- VRuGa in I4mm, no. 107, (100) surface, 10.5 Å film: DFT (r2SCAN) electron work function 4.19 eV